DFT results

Cd2HgSeTe2 (Imm2, #44) by HSE → atomic volume 26.6 Å^3/atom